Computed values

We ran r2SCAN ΔSCF on r2SCAN+rVV10 geometries on a Ta atom (bonded to H and 5 Cl) of intact adsorbed TaCl5 on H–Si(100)(2×1) with one Si–H bond per dimer atom (adsorption density 0.85 nm⁻²) (remark: not checked against measurements; less sure for a transition metal in a compound) and found that its initial-state contribution to the Ta 4f7/2 core-level shift relative to Ta bonded to 5 Cl in gas-phase TaCl5 is -0.51 eV.